Computed values

Calculations on Ba$_4$HfO$_6$ [R$\bar{3}$c] with PBEsol yield a modulus of rigidity (G) of 39 GPa and a modulus of elasticity in tension of 103 GPa.

With PBEsol, we obtain for KCu$_5$Si$_3$ [Cmcm] a modulus of rigidity (G) of 44 GPa and a modulus of elasticity in tension of 115 GPa.